First-principles data

DFT (PBEsol) gives disorder due to antisite defects in Al2Y (space group Fd-3m, cubic) (degree of long-range order η = 0.76, 1 for perfect order, 0 for a random alloy) a typical distance from Y to the nearest Y of 3.34 Å, a typical distance from Y to the nearest Al of 3.11 Å and a typical distance from Al to the nearest Al of 2.71 Å.